In5AlP5As (space group Pm, #6), neutral antisite Al on the In sublattice (site 5 of 5), 24-atom host supercell, chemical potentials taken from the elemental phases; PET-MAD-S 1.6 (machine-learned potential); formation energy -0.60 eV